Computed values

Crystal	Space group	Theory	Birefringence	Real part of the refractive index
KAsF₆	R3̄	r²SCAN, of the electrons alone, at long wavelengths	0.012	1.418